First-principles data

Compound & Case & Functional & Remark & Ge 3d5/2 core-level binding energy (CLBE, from the surface's pre-adsorption vacuum level, aligned to one measured peak) [eV] & Ge 3d5/2 binding energy shift relative to the substrate peak [eV] & Initial-state contribution to the Ge 3d5/2 core-level shift relative to the substrate peak [eV] & Final-state relaxation term in BE(Ge 3d5/2) − BE(substrate Ge 3d5/2) [eV] \\
\hline
clean Ge(100)-p(2×2) with buckled dimers & surface Ge atom (bonded to 3 Ge, and to O of the adsorbate; 0.6 Å below the adsorbate-free surface's top heavy atom; one of 2 alike) beside intact adsorbed O3, θ = 0.78 nm⁻² & r2SCAN ΔSCF on r2SCAN+rVV10 geometries & a 3p hole stands in for the 3d one; at best metastable, as a reacted form is lower & 33.99 & 0.19 & -0.04 & 0.23 \\